compound, symmetry, case, theory, remark, ΔEf [eV]
ordered Mg0.5Cd0.5Sn2O3, Cm, "neutral missing Sn atom (v_Sn) (site 4 of 4), 36-atom cell, from the pure elements", rVV10, -, 2.58
Ba3Nb2S7, I4/mmm, "neutral native S interstitial (S_i), 24-atom cell, from the pure elements", r2SCAN+SOC, doubtful: it includes the strain energy of another functional's geometry, 0.73
ordered In1.5Ga1.5N2As, P3m1, "neutral As-on-Ga antisite (As_Ga) (site 2 of 3), 36-atom cell, from the pure elements", HSE, doubtful: it includes the strain energy of another functional's geometry, 2.38
Ba4P2S, I4_1/amd, "neutral native P interstitial (P_i), 28-atom cell, from the pure elements", SevenNet-0 (machine-learned potential), -, 0.09
W2TiMoTe8, P-6m2, "neutral O in an interstitial position (O_i), 36-atom cell, from the pure elements", GGA-PBEsol, doubtful: it includes the strain energy of another functional's geometry, -1.55
NaBiTi2O6, P4mm, "neutral missing Na atom (v_Na), 40-atom cell, from the pure elements", HSE, doubtful: it includes the strain energy of another functional's geometry, 5.25
Hf2TiGeO8, P2/m, "neutral missing O atom (v_O) (next to 2 Ge and 1 Hf), 24-atom cell, from the pure elements", SevenNet-l3i5 (machine-learned potential), -, 4.89
Ba2ZnGa4Ge3, P-4m2, "neutral Ge-on-Ga antisite (site 3 of 3), 30-atom cell, from the pure elements", HSE, doubtful: it includes the strain energy of another functional's geometry, 0.33
Y2PdGa7, P4mm, "neutral Ga vacancy (site 1 of 5), 30-atom cell, from the pure elements", r2SCAN+D3(BJ)-ATM, doubtful: it includes the strain energy of another functional's geometry, 1.14
Ti5Ru8Al3, P2/m, "neutral missing Ti atom (v_Ti) (next to 8 Ru), 32-atom cell, from the pure elements", r2SCAN+SOC, doubtful: it includes the strain energy of another functional's geometry, 5.41
SrAl2Te4, Cccm, "neutral missing Te atom (v_Te) (site 2 of 2), 28-atom cell, from the pure elements", optB88-vdW, doubtful: it includes the strain energy of another functional's geometry, 2.62
TaMo3S4Te4, Pm, "neutral Mo-on-Te antisite (Mo_Te) (site 2 of 4), 24-atom cell, from the pure elements", HSE, doubtful: it includes the strain energy of another functional's geometry, 3.57
Ti3TaC2, R-3m, "neutral Ti vacancy, 24-atom cell, from the pure elements", GGA-PBEsol, -, 4.51
PtPd2Te3Se3, -, "neutral missing Se atom (v_Se) in a sheet, 36-atom cell, from the pure elements", DFT-LDA, doubtful: it includes the strain energy of another functional's geometry, 1.49
Bi2Pd, Pa-3, "neutral Bi-on-Pd antisite, 24-atom cell, Bi-rich", r²SCAN, doubtful, 0.99
Sc3ZrGa12, P4/mmm, "neutral missing Ga atom (v_Ga) (site 2 of 5), 32-atom cell, from the pure elements", r²SCAN, doubtful, 0.57
Hf2TaSe4Te2, P3m1, "neutral Ta vacancy, 36-atom cell, from the pure elements", r²SCAN, doubtful: it includes the strain energy of another functional's geometry, 1.72
IrCo14Ni, P4/mmm, "neutral Co vacancy (site 1 of 5), 32-atom cell, from the pure elements", r²SCAN, -, 1.91
ordered Ga0.75Al0.25P0.625Sb0.375, R3m, "neutral missing Al atom (v_Al) (site 2 of 2), 48-atom cell, from the pure elements", optB88-vdW, doubtful: it includes the strain energy of another functional's geometry, 1.31
In5Te6, C2/m, "neutral C in an interstitial position (C_i), 33-atom cell, In-rich", vdW-DF2, doubtful: it includes the strain energy of another functional's geometry, 3.54
ordered Hf0.5Zr1.5N, P-3m1, "neutral Zr-on-Hf antisite (Zr_Hf), 36-atom cell, from the pure elements", PET-OMAD-S (machine-learned potential), -, -0.02
ordered Mg2Sn0.5Si0.5O4, P3m1, "neutral missing O atom (v_O) (site 4 of 4), 42-atom cell, from the pure elements", GGA-PBEsol, -, 3.21
CsRb2Ag3As2, R-3m, "neutral Rb vacancy, 32-atom cell, from the pure elements", GGA-PBEsol, -, 1.92
TaW2Mo, F-43m, "neutral missing Ta atom (v_Ta), 32-atom cell, from the pure elements", HSE, doubtful: it includes the strain energy of another functional's geometry, 5.14